Calculated properties

Formula	Symmetry	Case	Method	CBM depth below vacuum [eV]	lab value
ordered ZnS₀.₆Se₀.₄(112̄0) surface	R3m	7.7 Å film	PBEsol	3.62	-
Sn₃V₂O₈	C2	atomically thin sheet, 2 layers	rev-vdW-DF2	3.71	-
ordered Cd₀.₅Hg₀.₅S₀.₅Se₀.₅(112̄0) surface	R3m	8.5 Å film	PBE	4.59	-
baddeleyite-type TiO2	P21/c	(001) surface, 7.4 Å film	PBE	4.87	TiO2 (phase not stated): electron affinity 3.9 eV
low cristobalite (silica)	-	(001)-oriented surface, 5.3 Å film	PBEsol	4.27	SiO2 (amorphous): electron affinity 0.9 eV (300 K, approximate)
CuGaSeTe(010) surface	Cc	8.2 Å film	PBEsol	4.02	-
diamond (carbon)	-	(111)-oriented surface, 6.2 Å film, hydrogen-capped	PBE	0.96	-
wurtzite CdSe	P63mc	(10-10) surface, 14.9 Å film	HSE06@PBE	4.40	CdSe (wurtzite, P63mc): electron affinity 4.95 eV (300 K)
tungsten diselenide	-	neutral Se_{W} center in a sheet, 36-atom cell	HSE03	4.51	-
ZrSn₃Se₈	P3̄m1	atomically thin sheet, 1 layer	LAK	5.60	-
ordered Mg₀.₄Cd₀.₂Zn₀.₄S(112̄0) surface	R3m	7.9 Å film	HSEsol	3.29	-
GaVC2	R3m	(11-20) surface, 9.9 Å film	LDA	4.18	-
InBr	Cmcm	sheet, 1 layer	LDA	2.90	-
Bi2Te2Se	R-3m	sheet, 2 layers	PBE+D3(BJ)	4.55	-
NaMgAs(001) surface	P4/nmm	14.4 Å film	PBE	2.01	-
lithium thioindate	-	(112̄0)-oriented slab, about 8 Å thick (on the ordered crystal's own axes)	PBE+D3(BJ)	3.87	-